m-phase Hf0.5Zr0.5O2 (P21/c) containing germanium at 6.25% and titanium at 6.25% of all cations, fully relaxed Hf14Zr14Ge2Ti2O64 supercell, one special quasi-random structure by HSE06 on r2SCAN+rVV10 geometries (remark: not checked against measurements) → calculated band gap (counting any defect levels) 4.7 eV
(2×1) Ge(100) with H on every dimer atom, one each, etch step H(g) → H (on its neighbour Ge), with the surface's Ge-Ge parted (the first reaction of H• near the Ge-Ge back bond of (*Ge)2(*GeH)GeH), 1.28 nm² slab cell by rev-vdW-DF2//r2SCAN+rVV10 (remark: not checked against measurements) → energy change from the separated reactants to the product -1.16 eV
hexagonal La2O3 [P-3m1], Cr on La's site, net spin 1 μB at charge +2 and 2 μB at charge +1 by DD-r2SCAN (remark: the host also self-traps holes; such barriers missed their lab check, and real ones can be far lower) → hole capture barrier from Marcus theory (initial charge state +1) 0.01 eV
the reaction Ni(EtCp)2* → Ni(cyclo[C(CHCH3)CHCHCHCH])(EtCp)* + H* on Ni/Si-terminated NiSi(111) precovered with 5.2 Cl per nm², 1.54 nm² cell by harmonic transition-state theory on r2SCAN+rVV10//rev-vdW-DF2 (remark: the same calculation in rev-vdW-DF2 missed its lab check on clean surfaces' barriers; the layer rearranges into a higher form than its reference, and a lower one may exist; the search may have missed a lower arrangement of the layer; any barrier to entering the layer is left out; may be too fast, as any rise to the separated fragments isn't counted) → base-10 logarithm of the reaction probability per incident gas molecule at 300 °C, if not blocked by the layer -4.0
clean Ru(0001) surface, band of the C-H stretch of CH2 bonded to C and two Ru (the higher in wavenumber of 2 such; 2 modes per cell) at the reacting site after the step Et* → CH2=CH2* + H* (earlier: Et is adsorbed alone), 1.0 nm² per periodic cell by rev-vdW-DF2 (remark: such values missed their lab check in r2SCAN+rVV10; the product may have lower forms) → harmonic vibrational frequency (intensity-weighted average) 3036 1/cm
Ga on As's site near the interface of Al2O3 on In0.5Ga0.5As(110), 5.1 Å into the In0.5Ga0.5As from interface 1, the upper (110) face of In0.5Ga0.5As against Al2O3, at a site bonded to 2 Ga + 2 In by DFT (r2SCAN) (remark: one site in one model; the same calculation in HSE06 missed its lab check) → 0/-1 CTL relative to the In0.5Ga0.5As VBM 0.10 eV
aqueous cleavage of the Si-Si bond of Si(OH)F-Si on an edge of a ten-atom silicon cage capped with H, as on a (100) face (a cluster model of silicon), by HF with H3O⁺, associative mechanism, 3 additional explicit waters, preformed etchant complex at 1 mol/L by PBE0-D3(BJ)/SMD//B3LYP-D4 (remark: this method missed its lab check) → largest free energy barrier at 25 °C measured from the reactants or any preceding minimum 91.3 kJ mol⁻¹, log10 of the pseudo-first-order Eyring rate constant per bond in s⁻¹ at 25 °C and 1 mol/L preassociated etchant -3.2
solution-phase oxidation by HO2⁻ of the Si–Si linkage in SiH2(SiH3)–SiH3 (a cluster mimicking silicon, with water as solvent), no additional explicit water molecules, 1 M etchant, stepwise oxidation by ωB97M-V/SMD//B3LYP-D4 (remark: this method missed its lab check; no saddle was found, so a constrained structure stands in for it; with so few waters the separated reactants lie too high, so the etchant seems too reactive) → electronic energy of the Si–O bond-forming first transition state with respect to the separated reactants -12.8 kJ mol⁻¹
amorphous In-Ga-Zn oxide (In:Ga:Zn = 2:3:1), O atom (bonded to 2 In and 1 Ga; 3.23 Å from the defect) at an O vacancy (charge +2; the missing O was bonded to 2 In and 2 Ga; nearest metals Ga at 2.1 Å, In at 2.3 Å, Ga at 2.4 Å, In at 2.7 Å and Ga at 3.3 Å) by DFT (r2SCAN) (remark: such values missed their lab check; a learned potential made the glass) → ¹⁷O C_Q 3.80 MHz, η (EFG) 0.55
VSi2 (vanadium disilicide) [P6_222], F at a vacancy trap on the Si sublattice, F coordination: 2 V + 4 Si by DFT (r2SCAN) → F Bader charge -0.79 e, F Bader volume 9.3 Å^3
SiH2Cl2 adsorbed on Si-terminated TaSi2(10-12) precovered with 7.9 CH3 per nm², 1.53 nm² cell by RPBE//rev-vdW-DF2 (remark: the same calculation in rev-vdW-DF2 missed its lab check on clean surfaces; the surface itself rearranges; an adsorbed state may be short-lived; it may split as it lands; the layer has a lower arrangement that the search missed) → chemisorption or physisorption energy (negative if bound) 0.37 eV
amorphous In-Ga-Zn oxide (In:Ga:Zn = 2:1:2), Zn atom (bonded to 5 O; 2.83 Å from the defect) at interstitial H (charge -1; as a hydroxyl; nearest metals In at 2.6 Å, In at 2.6 Å, Zn at 2.8 Å, In at 2.9 Å and Zn at 3.1 Å) by LAK on r2SCAN geometries (remark: such values missed their lab check; a learned potential made the glass; it may ionize in a larger cell; metals trap two of the electrons, and in HSE06 such forms are almost never as stable as charge +1) → ⁶⁷Zn quadrupolar coupling constant C_Q 13.9 MHz